VRh4Zn3 (Im-3m, #229) by r²SCAN => E_f -0.5 eV atom⁻¹
NdAgCl4 (P3, #143), (10-10)-oriented surface by r2SCAN+rVV10 => surface energy γ 0.4 J/m^2
W2AlC (P-6m2, #187) by r²SCAN => mean atomic volume 13 Å^3/atom
erbium oxyfluoride (ErOF) (Pnma, #62), (100)-oriented surface by r²SCAN => surface energy γ 1.0 J/m^2
strontium thiogallate (SrGa2S4) (Fddd, #70), (311)-oriented surface by r²SCAN => surface energy γ 0.5 J/m^2
SrPtO3 (Pnma), elements: metals by r2SCAN+rVV10 => lowest antisite pair formation energy 3.44 eV
Ge3Te2O12 (R-3, #148), (01-18)-oriented surface by r²SCAN (remark: may be polar) => surface energy γ 0.8 J/m^2
LuBiAsCl3 (P-3, #147), point defect H_i by the study of a defect (r2SCAN+rVV10, against HSE06's band edges) => ΔEf of the defect at midgap under optimal growth conditions for its formation 0.33 eV
Zn8Ga4TaSb3N16 (P-4, #81), (201)-oriented surface by r²SCAN (remark: may be polar) => surface energy γ 1.9 J/m^2
LiTlBa2Mg4Cr2O8(PO4)4 (R3, #146) by r²SCAN => shear modulus μ 39 GPa, elastic modulus 93 GPa
SnGe6Si (I-42m, #121) by HSEsol => E_f 0.0 eV atom⁻¹
Tl6Ti5Nb7O30 (Cm), (100) surface, slab: large by r²SCAN => CO adsorption energy using the regularized-restored SCAN (r²SCAN) functional -0.12 eV
Ca15BeZrO3(SeO3)15 (P1, #1) by r2SCANh => E_f -2.1 eV atom⁻¹
Rb2GeCl4 (P21212, #18) by HSE06 => calculated band gap 4.2 eV
Mn4GaAl5 (C2/m, #12) by r²SCAN => crystal density 4.66 g cm⁻³, E_compound − E_competing phases 67 meV per atom, atomization energy per atom 3.58 eV atom⁻¹, total DOS at the Fermi energy 0.42 per eV per atom
ThTcGaH2 (Cmcm, #63), (001)-oriented surface by r²SCAN => WF 2.6 eV